Benchmark for wurtzite-derived MgGeN2

Density: expt.: 4.41 g/cm³ (X-ray density, X-ray powder diffraction) | calculated: r²SCAN 4.42 g/cm³; PBEsol 4.406 g/cm³; PBE 4.29 g/cm³; LDA 4.509 g/cm³; derived from the RPA on the volume (on r2SCAN's orbitals) 4.42 g/cm³; r2SCAN+rVV10 4.44 g/cm³; HSE06 4.43 g/cm³; r2SCANh 4.45 g/cm³